Relaxed structures from a DFT study of atomic F adsorbed on Si-terminated tetragonal WSi2(112) precovered with 16.9 F per nm²

They can include metastable forms and reference structures, such as a clean host or a free molecule. Learned potentials proposed many of the starting structures, and made any amorphous part.

A slab (F22Si60W24), relaxed in rev-vdW-DF2 with the first 48 atoms held:
106
Lattice="12.8777 0 0 -3.2607 9.6582 0 0 0 25" pbc="T T F"
Si 3.079 3.092 6
Si 9.518 3.092 6
Si -0.154 6.311 6
Si 6.285 6.311 6
Si 3.051 9.531 6
Si 9.49 9.531 6
Si 5.51 2.3 6.67
Si 11.949 2.3 6.67
Si 2.276 5.519 6.67
Si 8.715 5.519 6.67
Si -0.957 8.739 6.67
Si 5.482 8.739 6.67
W 1.479 1.485 7.322
W 7.918 1.485 7.322
W 4.685 4.705 7.322
W 11.124 4.705 7.322
W 1.451 7.924 7.322
W 7.89 7.924 7.322
Si 3.887 0.671 7.973
Si 10.326 0.671 7.973
Si 0.654 3.89 7.973
Si 7.093 3.89 7.973
Si 3.86 7.109 7.973
Si 10.299 7.109 7.973
Si 3.085 3.098 8.643
Si 9.524 3.098 8.643
Si -0.148 6.317 8.643
Si 6.29 6.317 8.643
Si 3.057 9.537 8.643
Si 9.496 9.537 8.643
W 5.493 2.283 9.294
W 11.932 2.283 9.294
W 2.26 5.503 9.294
W 8.699 5.503 9.294
W -0.973 8.722 9.294
W 5.465 8.722 9.294
Si 1.462 1.468 9.946
Si 7.901 1.468 9.946
Si 4.668 4.688 9.946
Si 11.107 4.688 9.946
Si 1.435 7.907 9.946
Si 7.874 7.907 9.946
Si 3.893 0.676 10.616
Si 10.332 0.676 10.616
Si 0.66 3.896 10.616
Si 7.099 3.896 10.616
Si 3.866 7.115 10.616
Si 10.304 7.115 10.616
W 9.501 3.073 11.232
W 6.262 6.3 11.215
W 3.03 9.525 11.242
W 9.468 9.503 11.24
W 3.072 3.078 11.264
W -0.171 6.291 11.252
Si 5.414 8.743 11.897
Si 11.885 2.237 12.049
Si 8.699 5.429 12.016
Si 2.25 5.483 12.029
Si 5.472 2.278 12.055
Si -1.035 8.66 12.054
Si 1.447 1.458 12.464
Si 7.913 1.498 12.472
Si 4.71 4.736 12.549
Si 11.12 4.691 12.484
Si 1.429 7.92 12.485
Si 7.865 7.872 12.571
W 3.875 7.189 13.136
W 10.289 0.645 13.217
W 3.908 0.701 13.223
W 0.712 3.926 13.237
W 7.149 3.918 13.258
W 10.278 7.086 13.26
Si 6.216 6.273 13.737
Si 2.516 2.467 14.287
Si 2.58 8.965 14.307
Si -0.69 5.685 14.368
Si 8.858 2.407 14.468
Si 5.702 8.57 14.511
Si 8.872 8.978 14.497
F -0.215 2.881 15.019
F 3.007 6.344 15.033
F 0.396 0.389 15.113
Si 5.175 1.716 15.085
Si 11.311 1.909 15.06
F 5.945 3.186 15.112
F 10.304 3.389 15.097
Si 2.134 4.926 15.067
F 9.259 6.096 15.095
Si -1.301 8.107 15.101
F -0.345 9.457 15.063
F 6.662 0.825 15.161
F 0.205 7.121 15.162
F 3.586 4.072 15.258
Si 7.969 5.102 15.45
F 2.135 2.15 15.83
F 2.159 8.564 15.825
F -1.144 5.248 15.859
F 8.343 8.384 15.907
F 8.532 1.967 15.987
F 5.448 8.544 16.094
F 6.847 5.998 16.208
F 4.726 1.627 16.599
F 11.295 1.568 16.605
F 1.591 4.976 16.556
F -1.677 8.044 16.636
F 8.551 4.377 16.741

A slab (F22Si60W24), relaxed in rev-vdW-DF2 with the first 48 atoms held:
106
Lattice="12.8777 0 0 -3.2607 9.6582 0 0 0 25" pbc="T T F"
Si 3.079 3.092 6
Si 9.518 3.092 6
Si -0.154 6.311 6
Si 6.285 6.311 6
Si 3.051 9.531 6
Si 9.49 9.531 6
Si 5.51 2.3 6.67
Si 11.949 2.3 6.67
Si 2.276 5.519 6.67
Si 8.715 5.519 6.67
Si -0.957 8.739 6.67
Si 5.482 8.739 6.67
W 1.479 1.485 7.322
W 7.918 1.485 7.322
W 4.685 4.705 7.322
W 11.124 4.705 7.322
W 1.451 7.924 7.322
W 7.89 7.924 7.322
Si 3.887 0.671 7.973
Si 10.326 0.671 7.973
Si 0.654 3.89 7.973
Si 7.093 3.89 7.973
Si 3.86 7.109 7.973
Si 10.299 7.109 7.973
Si 3.085 3.098 8.643
Si 9.524 3.098 8.643
Si -0.148 6.317 8.643
Si 6.29 6.317 8.643
Si 3.057 9.537 8.643
Si 9.496 9.537 8.643
W 5.493 2.283 9.294
W 11.932 2.283 9.294
W 2.26 5.503 9.294
W 8.699 5.503 9.294
W -0.973 8.722 9.294
W 5.465 8.722 9.294
Si 1.462 1.468 9.946
Si 7.901 1.468 9.946
Si 4.668 4.688 9.946
Si 11.107 4.688 9.946
Si 1.435 7.907 9.946
Si 7.874 7.907 9.946
Si 3.893 0.676 10.616
Si 10.332 0.676 10.616
Si 0.66 3.896 10.616
Si 7.099 3.896 10.616
Si 3.866 7.115 10.616
Si 10.304 7.115 10.616
W 3.047 3.075 11.246
W 9.486 3.075 11.246
W 3.036 9.5 11.205
W 9.475 9.5 11.205
W -0.169 6.301 11.264
W 6.27 6.301 11.264
Si 5.433 2.278 11.984
Si 11.872 2.278 11.984
Si 2.215 5.472 12.031
Si 8.654 5.472 12.031
Si -0.93 8.681 12.008
Si 5.509 8.681 12.008
Si 4.643 4.688 12.469
Si 11.083 4.688 12.47
Si 1.4 1.418 12.568
Si 7.839 1.418 12.568
Si 1.481 7.951 12.55
Si 7.92 7.951 12.551
W 3.929 0.731 13.24
W 10.368 0.731 13.239
W 0.641 3.916 13.232
W 7.08 3.916 13.232
W 3.921 7.136 13.201
W 10.359 7.136 13.201
Si 3.034 9.467 13.729
Si 9.472 9.467 13.729
Si -0.735 5.678 14.328
Si 5.703 5.677 14.327
Si 2.492 2.486 14.36
Si 8.931 2.486 14.36
F 2.747 6.403 15.036
F 9.186 6.403 15.036
F -0.377 2.898 15.072
F 6.063 2.898 15.072
Si 1.943 4.949 15.063
Si 8.382 4.949 15.063
Si -1.218 8.119 15.087
Si 5.223 8.118 15.088
F -0.354 9.525 15.135
F 6.084 9.526 15.135
F 3.389 4.001 15.188
F 9.828 4 15.188
F 0.268 7.263 15.259
F 6.708 7.264 15.261
Si 5.129 1.559 15.394
Si 11.568 1.559 15.394
F 1.912 2.092 15.818
F 8.352 2.092 15.818
F -1.127 5.345 15.866
F 5.312 5.345 15.866
F 6.111 0.52 16.17
F 12.55 0.52 16.169
F 1.498 4.93 16.583
F 7.937 4.93 16.583
F -1.809 8.066 16.555
F 4.63 8.066 16.555
F 4.33 2.07 16.675
F 10.769 2.069 16.675

A slab (F22Si60W24), relaxed in rev-vdW-DF2 with the first 48 atoms held:
106
Lattice="12.8777 0 0 -3.2607 9.6582 0 0 0 25" pbc="T T F"
Si 3.079 3.092 6
Si 9.518 3.092 6
Si -0.154 6.311 6
Si 6.285 6.311 6
Si 3.051 9.531 6
Si 9.49 9.531 6
Si 5.51 2.3 6.67
Si 11.949 2.3 6.67
Si 2.276 5.519 6.67
Si 8.715 5.519 6.67
Si -0.957 8.739 6.67
Si 5.482 8.739 6.67
W 1.479 1.485 7.322
W 7.918 1.485 7.322
W 4.685 4.705 7.322
W 11.124 4.705 7.322
W 1.451 7.924 7.322
W 7.89 7.924 7.322
Si 3.887 0.671 7.973
Si 10.326 0.671 7.973
Si 0.654 3.89 7.973
Si 7.093 3.89 7.973
Si 3.86 7.109 7.973
Si 10.299 7.109 7.973
Si 3.085 3.098 8.643
Si 9.524 3.098 8.643
Si -0.148 6.317 8.643
Si 6.29 6.317 8.643
Si 3.057 9.537 8.643
Si 9.496 9.537 8.643
W 5.493 2.283 9.294
W 11.932 2.283 9.294
W 2.26 5.503 9.294
W 8.699 5.503 9.294
W -0.973 8.722 9.294
W 5.465 8.722 9.294
Si 1.462 1.468 9.946
Si 7.901 1.468 9.946
Si 4.668 4.688 9.946
Si 11.107 4.688 9.946
Si 1.435 7.907 9.946
Si 7.874 7.907 9.946
Si 3.893 0.676 10.616
Si 10.332 0.676 10.616
Si 0.66 3.896 10.616
Si 7.099 3.896 10.616
Si 3.866 7.115 10.616
Si 10.304 7.115 10.616
W 3.061 3.074 11.233
W -0.166 6.302 11.23
W 6.269 6.291 11.242
W 3.033 9.508 11.236
W 9.473 9.523 11.246
W 9.5 3.079 11.254
Si 11.911 2.265 12.04
Si 2.22 5.46 11.957
Si 8.675 5.471 12.043
Si -1.014 8.697 11.952
Si 5.416 8.667 12.049
Si 5.439 2.219 12.059
Si 4.693 4.691 12.449
Si 1.457 7.928 12.449
Si 1.48 1.503 12.51
Si 7.893 1.474 12.469
Si 11.133 4.725 12.503
Si 7.874 7.923 12.481
W 10.345 0.708 13.222
W 0.68 3.945 13.202
W 7.095 3.925 13.242
W 10.331 7.163 13.181
W 3.851 0.626 13.255
W 3.826 7.07 13.257
Si 8.964 2.491 14.311
Si -0.626 5.867 14.337
Si 8.995 8.953 14.309
Si 2.529 2.524 14.442
Si 5.653 5.651 14.436
Si 2.392 8.717 14.536
Si 2.385 5.352 14.593
Si -0.874 8.645 14.6
F 3.585 3.868 14.948
F 6.066 2.944 15.014
F 9.341 6.307 15.047
F 0.309 7.225 15.023
F 6.012 9.453 15.016
Si 5.148 1.552 15.1
Si 11.667 1.718 15.066
F -0.373 3.145 15.053
Si 8.455 4.913 15.072
Si 5.12 8.053 15.091
F 6.629 0.594 15.183
F 0.255 0.818 15.173
F 9.917 3.956 15.158
F 6.621 7.115 15.18
F 8.509 2.111 15.822
F -1.071 5.461 15.838
F 8.565 8.571 15.827
F 2.078 2.267 15.968
F 5.319 5.238 15.964
F 2.067 8.437 16.09
F 2.117 5.538 16.162
F -1.21 8.854 16.154
F 4.774 1.612 16.636
F 11.184 1.692 16.572
F 8.018 4.896 16.591
F 4.753 8.086 16.63

A slab (F22Si60W24), relaxed in rev-vdW-DF2 with the first 48 atoms held:
106
Lattice="12.8777 0 0 -3.2607 9.6582 0 0 0 25" pbc="T T F"
Si 3.079 3.092 6
Si 9.518 3.092 6
Si -0.154 6.311 6
Si 6.285 6.311 6
Si 3.051 9.531 6
Si 9.49 9.531 6
Si 5.51 2.3 6.67
Si 11.949 2.3 6.67
Si 2.276 5.519 6.67
Si 8.715 5.519 6.67
Si -0.957 8.739 6.67
Si 5.482 8.739 6.67
W 1.479 1.485 7.322
W 7.918 1.485 7.322
W 4.685 4.705 7.322
W 11.124 4.705 7.322
W 1.451 7.924 7.322
W 7.89 7.924 7.322
Si 3.887 0.671 7.973
Si 10.326 0.671 7.973
Si 0.654 3.89 7.973
Si 7.093 3.89 7.973
Si 3.86 7.109 7.973
Si 10.299 7.109 7.973
Si 3.085 3.098 8.643
Si 9.524 3.098 8.643
Si -0.148 6.317 8.643
Si 6.29 6.317 8.643
Si 3.057 9.537 8.643
Si 9.496 9.537 8.643
W 5.493 2.283 9.294
W 11.932 2.283 9.294
W 2.26 5.503 9.294
W 8.699 5.503 9.294
W -0.973 8.722 9.294
W 5.465 8.722 9.294
Si 1.462 1.468 9.946
Si 7.901 1.468 9.946
Si 4.668 4.688 9.946
Si 11.107 4.688 9.946
Si 1.435 7.907 9.946
Si 7.874 7.907 9.946
Si 3.893 0.676 10.616
Si 10.332 0.676 10.616
Si 0.66 3.896 10.616
Si 7.099 3.896 10.616
Si 3.866 7.115 10.616
Si 10.304 7.115 10.616
W 3.057 3.08 11.237
W -0.176 6.296 11.204
W 3.024 9.496 11.219
W 9.473 9.52 11.246
W 9.495 3.08 11.262
W 6.276 6.288 11.251
Si 5.42 2.285 12.007
Si 11.889 2.261 12.016
Si 2.263 5.465 11.98
Si -0.997 8.746 12.018
Si 5.475 8.65 11.983
Si 8.688 5.471 12.063
Si 7.821 1.407 12.543
Si 1.468 1.488 12.487
Si 4.676 4.694 12.485
Si 11.136 4.745 12.542
Si 7.888 7.911 12.478
Si 1.404 7.888 12.703
W 10.332 0.7 13.212
W 0.678 3.918 13.169
W 3.893 7.102 13.195
W 10.343 7.201 13.239
W 3.908 0.728 13.259
W 7.112 3.913 13.256
Si -0.163 6.278 13.714
Si 3.034 9.467 13.729
Si 8.893 2.421 14.329
Si 8.952 8.984 14.313
Si 2.507 2.505 14.379
Si 5.733 5.679 14.389
Si 11.616 1.762 15.03
F -0.475 3.22 15.017
Si 1.887 5 15.028
F 0.207 0.827 15.092
F 6.116 2.862 15.076
F 3.357 4.028 15.139
Si 8.497 4.864 15.116
F 9.306 6.312 15.096
F 2.745 6.419 15.093
Si 5.124 8.126 15.057
F 6.049 9.485 15.076
F 6.605 7.137 15.192
F -0.126 9.204 15.152
F 9.965 4.039 15.315
Si 5.129 1.559 15.417
Si -1.282 8.015 15.406
F 8.425 8.637 15.808
F 8.48 2.069 15.856
F 1.989 2.155 15.872
F 5.286 5.268 15.89
F 6.087 0.511 16.208
F -0.46 6.893 16.245
F 1.381 4.901 16.524
F 11.19 1.712 16.554
F 7.948 4.878 16.604
F 4.619 8.066 16.553
F -2.043 8.679 16.64
F 4.372 2.139 16.692

A slab (F22Si60W24), relaxed in rev-vdW-DF2 with the first 48 atoms held:
106
Lattice="12.8777 0 0 -3.2607 9.6582 0 0 0 25" pbc="T T F"
Si 3.079 3.092 6
Si 9.518 3.092 6
Si -0.154 6.311 6
Si 6.285 6.311 6
Si 3.051 9.531 6
Si 9.49 9.531 6
Si 5.51 2.3 6.67
Si 11.949 2.3 6.67
Si 2.276 5.519 6.67
Si 8.715 5.519 6.67
Si -0.957 8.739 6.67
Si 5.482 8.739 6.67
W 1.479 1.485 7.322
W 7.918 1.485 7.322
W 4.685 4.705 7.322
W 11.124 4.705 7.322
W 1.451 7.924 7.322
W 7.89 7.924 7.322
Si 3.887 0.671 7.973
Si 10.326 0.671 7.973
Si 0.654 3.89 7.973
Si 7.093 3.89 7.973
Si 3.86 7.109 7.973
Si 10.299 7.109 7.973
Si 3.085 3.098 8.643
Si 9.524 3.098 8.643
Si -0.148 6.317 8.643
Si 6.29 6.317 8.643
Si 3.057 9.537 8.643
Si 9.496 9.537 8.643
W 5.493 2.283 9.294
W 11.932 2.283 9.294
W 2.26 5.503 9.294
W 8.699 5.503 9.294
W -0.973 8.722 9.294
W 5.465 8.722 9.294
Si 1.462 1.468 9.946
Si 7.901 1.468 9.946
Si 4.668 4.688 9.946
Si 11.107 4.688 9.946
Si 1.435 7.907 9.946
Si 7.874 7.907 9.946
Si 3.893 0.676 10.616
Si 10.332 0.676 10.616
Si 0.66 3.896 10.616
Si 7.099 3.896 10.616
Si 3.866 7.115 10.616
Si 10.304 7.115 10.616
W 3.061 3.071 11.247
W 9.492 3.084 11.249
W -0.167 6.298 11.242
W 9.47 9.506 11.202
W 6.271 6.302 11.252
W 3.032 9.509 11.252
Si 2.219 5.465 11.944
Si 5.446 2.219 12.045
Si 11.895 2.297 11.991
Si 8.659 5.483 12.026
Si -0.967 8.673 11.993
Si 5.444 8.691 12.064
Si 4.679 4.684 12.437
Si 7.896 1.477 12.477
Si 11.113 4.71 12.492
Si 1.438 7.921 12.475
Si 7.901 7.959 12.54
Si 1.419 1.43 12.614
W 10.364 0.754 13.228
W 0.68 3.934 13.194
W 7.08 3.945 13.229
W 10.334 7.126 13.186
W 3.899 0.663 13.259
W 3.851 7.083 13.255
Si 9.458 9.469 13.716
Si 8.983 2.549 14.288
Si 2.571 2.63 14.357
Si -0.649 5.699 14.374
Si 5.638 5.666 14.391
Si 2.449 8.738 14.477
Si 2.384 5.399 14.584
F -0.273 2.909 15.047
F 6.092 3.012 15.048
F 3.581 3.922 15.024
F 9.168 6.443 15.029
Si 5.239 1.596 15.1
F 9.876 4.077 15.103
Si 8.395 4.974 15.056
Si -1.345 8.147 15.075
Si 5.192 8.075 15.093
F -0.466 9.541 15.116
F 6.032 9.514 15.053
F 6.681 0.647 15.21
F 0.14 7.222 15.215
F 6.698 7.25 15.226
Si 11.613 1.612 15.372
F 2.068 2.198 15.832
F 8.459 2.22 15.788
F -1.033 5.267 15.888
F 5.356 5.32 15.948
F 2.033 8.488 16.016
F 2.071 5.601 16.143
F 12.583 0.561 16.151
F 4.773 1.617 16.613
F 10.839 2.162 16.65
F 7.99 4.93 16.585
F -1.883 8.056 16.558
F 4.736 8.11 16.611

A slab (F21Si60W24), relaxed in rev-vdW-DF2 with the first 48 atoms held:
105
Lattice="12.8777 0 0 -3.2607 9.6582 0 0 0 25" pbc="T T F"
Si 3.079 3.092 6
Si 9.518 3.092 6
Si -0.154 6.311 6
Si 6.285 6.311 6
Si 3.051 9.531 6
Si 9.49 9.531 6
Si 5.51 2.3 6.67
Si 11.949 2.3 6.67
Si 2.276 5.519 6.67
Si 8.715 5.519 6.67
Si -0.957 8.739 6.67
Si 5.482 8.739 6.67
W 1.479 1.485 7.322
W 7.918 1.485 7.322
W 4.685 4.705 7.322
W 11.124 4.705 7.322
W 1.451 7.924 7.322
W 7.89 7.924 7.322
Si 3.887 0.671 7.973
Si 10.326 0.671 7.973
Si 0.654 3.89 7.973
Si 7.093 3.89 7.973
Si 3.86 7.109 7.973
Si 10.299 7.109 7.973
Si 3.085 3.098 8.643
Si 9.524 3.098 8.643
Si -0.148 6.317 8.643
Si 6.29 6.317 8.643
Si 3.057 9.537 8.643
Si 9.496 9.537 8.643
W 5.493 2.283 9.294
W 11.932 2.283 9.294
W 2.26 5.503 9.294
W 8.699 5.503 9.294
W -0.973 8.722 9.294
W 5.465 8.722 9.294
Si 1.462 1.468 9.946
Si 7.901 1.468 9.946
Si 4.668 4.688 9.946
Si 11.107 4.688 9.946
Si 1.435 7.907 9.946
Si 7.874 7.907 9.946
Si 3.893 0.676 10.616
Si 10.332 0.676 10.616
Si 0.66 3.896 10.616
Si 7.099 3.896 10.616
Si 3.866 7.115 10.616
Si 10.304 7.115 10.616
W 3.066 3.082 11.228
W 9.497 3.079 11.242
W -0.163 6.309 11.229
W 6.279 6.298 11.227
W 3.039 9.518 11.228
W 9.478 9.521 11.232
Si 2.236 5.476 11.961
Si -1.015 8.697 11.967
Si 5.42 8.683 11.964
Si 5.436 2.23 12.074
Si 11.901 2.257 12.057
Si 8.67 5.451 12.08
Si 1.483 1.512 12.508
Si 7.894 1.5 12.471
Si 4.73 4.712 12.475
Si 11.141 4.731 12.502
Si 7.909 7.922 12.461
Si 1.474 7.955 12.475
W 3.837 0.641 13.247
W 10.308 0.649 13.239
W 0.688 3.955 13.195
W 3.86 7.092 13.198
W 10.323 7.166 13.197
W 7.09 3.904 13.274
Si -0.602 5.871 14.344
Si 2.527 2.546 14.439
Si 8.952 8.918 14.409
Si 8.906 2.316 14.464
Si 5.659 5.816 14.479
Si 2.438 5.37 14.583
Si -0.858 8.648 14.61
Si 5.624 8.585 14.577
Si 2.532 8.684 14.576
F 6.005 2.967 15.038
F -0.416 3.098 15.002
F 3.598 3.901 14.963
F 9.375 6.242 15.042
F 6.764 7.138 15.004
F 0.325 7.243 15.036
Si 5.114 1.547 15.105
Si 11.6 1.675 15.068
Si 8.465 4.856 15.104
F 6.614 0.625 15.173
F 0.216 0.779 15.171
F 9.897 3.875 15.203
F -1.058 5.447 15.835
F 8.622 8.494 15.934
F 8.453 2.051 15.987
F 2.055 2.284 15.957
F 5.336 5.404 16.002
F 2.138 5.573 16.143
F 2.196 8.395 16.121
F 5.302 8.819 16.131
F -1.192 8.875 16.161
F 4.745 1.578 16.644
F 11.188 1.7 16.597
F 8.031 4.889 16.624
